Computed values

According to DFT-PBEsol, Y<sub>3</sub>TiCo<sub>8</sub> (space group #160) (P = 5 GPa) has a net magnetic moment of 0.00 μB per atom. At the DFT-r2SCAN level, V<sub>3</sub>Al (space group #63) (remark: doubtful: the average over energy may be far from the value at the Fermi level itself, and can even change the other way) shows a density of states within about 0.2 eV of the Fermi level of 0.651 states/eV per atom. According to DFT-r2SCAN, NaLi<sub>2</sub>AcP<sub>2</sub> (space group #164) (under uniaxial strain of -0.8% in the [0001] direction) has an onset of strong absorption (10 per μm) of 1.850 eV, a reflectance at 589 nm of 31.86 %, a refractive index at 589 nm of 3.424, an extinction coefficient at 589 nm of 0.727, a refractive index at 193 nm of 1.419 and an extinction coefficient at 193 nm of 2.461. At the DFT-r2SCAN level, HfZr<sub>2</sub>CrC<sub>4</sub> (space group #12) shows a density of 8.015 g/cm³, a mean distance to the nearest neighbour of 2.245 Å, a lattice constant a of 10.65 Å, a lattice constant b of 3.267 Å, a lattice constant c of 5.571 Å and a β of the conventional cell of 99.71 °. According to vdW-DF2, La<sub>4</sub>PdAg<sub>3</sub> (space group #25) has a density of states within about 0.2 eV of the Fermi level of 1.055 states/eV per atom. At the HSE06+BSE level, Si shows a median energy of the optical transitions of 4.058 eV. At the DFT-HSE06 level, BaSr<sub>3</sub>O<sub>3</sub> (space group #44) shows a calculated band gap of 0.65 eV. According to MACE-MPA-0 (machine-learned potential), PdNi<sub>5</sub> (space group #12) has a shear modulus (Hill average) of 85.24 GPa, a Young's modulus (Hill average) of 224.1 GPa, a Poisson's ratio (Hill average) of 0.314, a longitudinal speed of sound in a polycrystal of 5.783 km/s, a transverse speed of sound in a polycrystal of 3.010 km/s and an elastic Debye temperature of 440.9 K.